First-principles data

| Formula | System | Functional | Remark | Result |
|---|---|---|---|---|
| amorphous SiO2 with 4.1 OH per nm² | etch step (*O)2SiF2 + CHF3(g) → (*O)SiF3 + *OCHF2 (CHF3 breaking the Si-O back bond; once the site has reacted with 1 HF), at the Si that starts bonded to F at 1.57, F at 1.58, O at 1.60 and O at 1.61 Å, whose 1.61 Å bond breaks, 1.45 nm² cell | RPBE//r2SCAN+rVV10 | not checked against measurements; one patch of a glass that a learned potential made; one site of one small amorphous model; the surface is metastable, as it has a lower form | E_ads of the reactant (negative if bound) 0.13 eV; energy of reaction (infinitely separated reactants to product) 0.10 eV; energy change on forming the product from the separated reactants at the most favourable site identified 0.07 eV |
| Si(100)-(2×1) slab fully H-capped at the dimers, one H per dimer atom | etch step (*Si)2(*SiH)SiCl + HCl(g) → (*Si)(*SiH)SiCl2 + *SiH (HCl breaking the Si-Si back bond), cell area 1.18 nm² | RPBE//r2SCAN+rVV10 | not checked against measurements | reactant adsorption energy before reaction (negative means binding) 0.10 eV |
| Si0.5Ge0.5(100)-(2×1), with one H on each dimer atom | etch step (*GeH)(*Si)2SiH + HF(g) → (*Si)2SiHF + *GeH2 (HF breaking the Si-Ge dimer bond), at the Si that starts bonded to H at 1.49, Si at 2.35, Si at 2.36 and Ge at 2.46 Å, whose 2.46 Å bond breaks, 1.22 nm² cell | rev-vdW-DF2//r2SCAN+rVV10 | not checked against measurements; one random arrangement of the alloy | E_ads of the reactant (negative if bound) -0.16 eV; energy of reaction (infinitely separated reactants to product) -1.07 eV |
| clean InP(110) surface | reaction CBr4(g) → CBr3* + Br* (dissociative adsorption; CBr3 goes to the P atom and Br to the In atom) at two top atoms that surface each other across a trough (bare In and bare P), surface supercell of 1.47 nm² | RPBE//r2SCAN+rVV10 | not checked against measurements | reactant adsorption energy (negative if bound) 0.10 eV; best-site reaction energy, separated reactants to product (best of the sites found) -0.68 eV |
| W(110), with half a layer of O in threefold hollows (2×1) | etch step HBr(g) → Br (on 3 W) + H (on 1 O) (HBr splitting its H-Br bond, starting over W and O), cell area 1.13 nm² | r2SCAN+rVV10 | not checked against measurements | reactant adsorption energy before reaction (negative means binding) -0.38 eV; product energy with respect to the separated reactants -1.40 eV |
| bare a-HfO₂ | etch step CH3F(g) → CH3 (on 1 O) + F (on 1 Hf) (CH3F breaking its C-F bond), cell area 1.19 nm² | rev-vdW-DF2//r2SCAN+rVV10 | not checked against measurements; one patch of a glass that a learned potential made | reactant adsorption energy before reaction (negative means binding) -0.89 eV; product energy with respect to the separated reactants -1.73 eV |
| Ge(111) capped by a monolayer of Cl, one on each topmost Ge | etch step Cl2(g) → Cl (near the surface, with no covalent bond to it) + Cl (on its neighbour Ge), with the surface's Ge-Ge parted (the first reaction of Cl2 near the Ge-Ge back bond of (*Ge)3GeCl), cell area 1.25 nm² | HSE06-D3(BJ)//r2SCAN+rVV10 with a ωB97M-V cluster correction | not checked against measurements | reactant adsorption energy before reaction (negative means binding) -0.17 eV |
| hydroxylated wurtzite ZnO(0001), OH_br density = 5.6 nm⁻² (br = bridging) | reaction O-ZnEt* + O3 → O-Zn(CH2CH2-OOOH)* (oxidant's insertion; following O-H* + ZnEt2 → O-ZnEt* + C2H6; the grafted Zn is bonded to one O and one OH of the surface), surface supercell of 1.08 nm² | rev-vdW-DF2//r2SCAN+rVV10 | not checked against measurements; an electron probably moves on adsorption; its electronic state is in doubt; the polar slab has an unscreened field; the surface has already gained unpaired spins | reactant adsorption energy (negative if bound) -1.21 eV |
| amorphous Al₂O₃ surface bearing 7.2 OH groups per nm² | reaction O-H* + HfCl4 → O-HfCl3* + HCl (first ligand exchange), surface supercell of 1.11 nm² | RPBE//r2SCAN+rVV10 | not checked against measurements; one patch of a glass that a learned potential made; other bonds change too | reactant adsorption energy (negative if bound) -0.43 eV; energy of reaction between isolated reactants and isolated products 0.08 eV; energy change from separated reactants to products still adsorbed on the surface 0.17 eV; desorption energy of the gaseous product -0.10 eV |
| diamond(111), with one H on each top C atom | reaction C-H* + SiMe3(NMe2) → C-SiMe3* + HNMe2 (ligand exchange on a hydrogen-ended surface), 0.88 nm² cell | ωB97M-V//r2SCAN+rVV10 | not checked against measurements | reactant adsorption energy (negative if bound) -0.60 eV; energy of reaction between isolated reactants and isolated products 1.31 eV; energy change from separated reactants to products still adsorbed on the surface 0.89 eV; desorption energy of the gaseous product 0.42 eV |
| β-Si₃N₄(0001) with respective NH₂ and NH surface densities of 6.0 and 6.0 nm⁻² | reaction N-H* + SiH3(NMe2) → N-SiH3* + HNMe2 (first ligand exchange), simulation cell of area 1.50 nm² | HSE06-D3(BJ)//r2SCAN+rVV10 with a ωB97M-V cluster correction | not checked against measurements | E_ads before reaction (negative = bound) -0.42 eV; E(separated products) − E(separated reactants) -0.41 eV; relative energy of the adsorbed product state before desorption (separated reactants = 0) -0.69 eV; desorption energy of the gas-phase product 0.28 eV |
| fivefold site of ScF₃(100) | ligand transfer F* + AlCl(CH3)2 → CH3* + AlFCl(CH3), which hands CH3 to a top Sc atom (originally bonded to 5 F), cell area 1.62 nm² | ωB97M-V//r2SCAN+rVV10 | not checked against measurements | reactant adsorption energy before reaction (negative means binding) -2.33 eV; reaction energy with products still adsorbed, relative to the separated reactants -1.83 eV; reaction energy from the separated reactants to the separated products, in the surface's lowest form found 0.89 eV |
| bare (111)B face of GaAs reconstructed with 2×2 periodicity | reaction PH3(g) → PH2* + H* (dissociative adsorption) at two atoms of one trimer (bare As and bare As), surface supercell of 1.66 nm² | r2SCAN+rVV10 | not checked against measurements | reactant adsorption energy (negative if bound) -0.24 eV; E_rxn (product vs. separated reactants) -0.02 eV |